First-principles data

Crystal, Symmetry, Case, Method, Remark, Result
the gas-phase dissociative ionization e⁻ + YH(tBu)2 → Y(tBu)2 + H⁺ + 2 e⁻, -, -, PBE0-D3(BJ)//ωB97X-D3(BJ), not checked against measurements, thermodynamic energy threshold E_thr at 0 K 16.56 eV
"dehydrated a-SiO2 surface carrying free OH groups (1.4 per nm²) alongside strained, exposed Si atoms", -, "C atom (in C6H16HfN2; bonded to 3 H and N; C-N 1.44 Å) of reacted Hf(NEtMe)4 (split into C6H16HfN2 (on O and Si) and 2 × C3H8N (on Si)), adsorption density 0.69 nm⁻²", HSE06 ΔSCF on r²SCAN+rVV10 geometries, "not checked against measurements; one small patch, and a learned potential made the glass; the surface is metastable, as it has a lower form; other products may be lower", "C 1s binding-energy shift relative to gas-phase Hf(NEtMe)4 (C bonded to 3 H and N), averaged over 4 atoms of this kind 0.50 eV"
zinc-blende SiGe, F-43m, "interstitial vanadium (V, which isn't a vacancy), an ordered alloy, charge 0, spin 1/2, about C3v symmetry, nucleus: Ge with 4 Si at 2.40 to 2.48 Å and 1 V at 2.78 Å, 2.78 Å from the atom with the most spin, mean of 3 alike", PBEsol on HSE06 geometries, the ground state is unsure; the isotropic part lacks core polarization, isotropic component of the germanium-73 hyperfine tensor -0.46 MHz; anisotropic ⁷³Ge hyperfine coupling constant b (A∥ = a + 2b) -2.93 MHz
NbB2, P6/mmm, Cl migration by the interstitial mechanism, PBEsol on rescaled r²SCAN geometries, "not checked against measurements; the real crystal is probably full of vacancies, unlike this ideal one; the small cell strains the interstitial, raising its energy; the small cell strains the saddle, raising its energy", migration barrier for 3D diffusion without ZPE correction 0.93 eV; migration energy Em for three-dimensional diffusion including r2SCAN ZPE 0.92 eV